Computed values

monoclinic Cu2SnTe3 (copper tin telluride) (#9) by r2SCAN => shortest Te–neighbor distance in the first coordination shell 2.566 angstrom, distance from Te to its farthest first-shell neighbor 2.868 angstrom
orthorhombic TiRu6Si5 (titanium ruthenium silicide) (#65), +1% [010] uniaxial strain by OFR2 => D(E) averaged from about 0.4 eV below to about 0.4 eV above EF 0.191 states/eV per atom
orthorhombic In4Al3Sb4As3 (#44), lattice parameters set to Ga4Al3Sb4As3 values by PBEsol => CBM effective mass 0.13 m_e
Cd2Hg3S3Se2 (Imm2) by LDA (remark: doubtful: it includes the strain energy of another functional's geometry) => E_f -0.43 eV per atom
trigonal Fe-Co-Pt compound Fe3Co3Pt4 (#156) by r2SCAN+rVV10 (remark: doubtful: it includes the strain energy of another functional's geometry) => E_f -0.02 eV per atom
tetragonal ordered Hg0.2Mg0.8S (#82) by PBEsol => hole effective mass (harmonic mean over directions) 0.630 m_e
C4H9N5 (C2/c), -1.5% biaxial strain in the (001) plane, other dimensions held by rVV10 (remark: doubtful) => CBM effective mass 3.88 m_e
orthorhombic MgHg2Zn2S5 (magnesium mercury zinc sulfide) (#20) by LDA (remark: doubtful: it includes the strain energy of another functional's geometry) => E_f -0.78 eV per atom
K2ThF6 (P-62m) by PET-OMat-S (machine-learned potential) => bulk modulus B0 43 GPa
Cs2NaLi2Br5 (P1), +3% uniaxial strain along [100] by evGW0@r2SCAN => calculated direct gap Eg,dir 7.086 eV
hexagonal BaCaAsH (#186), lattice parameters set to BaCaPH values by r2SCAN => bulk modulus B0 40 GPa
Pd2Sn (P63/mmc) by PBEsol => D(E) averaged from about 0.2 eV below to about 0.2 eV above EF 0.415 states/eV per atom
IrSbP (P21/c), +0.8% biaxial strain in the (001) plane by r2SCAN => calculated direct gap Eg,dir 1.114 eV
rhombohedral IrAlF6 (iridium aluminum fluoride) (#148) by PBEsol (remark: doubtful) => hole effective mass (harmonic mean over directions) 8.819 m_e
tetragonal Sr2TaO4 (strontium tantalum oxide) (#139) by MACE-MPA-0 (machine-learned potential) => Hill-averaged shear modulus GH 53.81 GPa, isotropic Young's modulus in the Voigt–Reuss–Hill (VRH) scheme 141.5 GPa, c11 242.1 GPa, c12 65.54 GPa, c13 80.94 GPa, c33 208.9 GPa
tetragonal Ti-Co-Ir-Al compound Ti4CoIr8Al3 (#123), under an applied pressure of 8 GPa by MACE-MPA-0 (machine-learned potential) => V/N 13.9 Å^3/atom
InB2N3 (P63/m) by vdW-DF3-opt2 => hole effective mass (harmonic mean over directions) 1.665 m_e
dimorphite (As4S3) (Pnma) by r2SCAN+D3(BJ) => CBM effective mass 1.00 m_e
BaSc2FeO6 (R-3) by PBEsol => V/N 13.0 Å^3/atom
tetragonal Sr2Au3AlGe4 (strontium gold aluminum germanide) (#115), +0.8% [001] uniaxial strain by r2SCAN => a-axis length 4.349 angstrom, c-axis lattice parameter 11.22 angstrom, ρ_calc 8.475 g/cm3, mean distance to the closest neighbouring atom 2.749 angstrom, shortest Al–neighbor distance in the first coordination shell 2.658 angstrom, distance from Al to its farthest first-shell neighbor 2.658 angstrom
tetragonal Ce2FeO4 (cerium iron oxide) (#139) by PBEsol+SOC => net magnetization 0.51 μB per atom
rhombohedral Ba-Sr-Rh-Pb compound BaSrRhPb (#160) by LDA => calculated E_gap 0.00 eV
rhombohedral MgPb3S4 (magnesium lead sulfide) (#166) by BEEF-vdW => hole effective mass (harmonic mean over directions) 0.221 m_e
triclinic Cu2AlGaSSe3 (#1) by PBEsol (remark: doubtful) => ⟨ε∞⟩ 9.454, static refractive index n(0) averaged over directions 3.075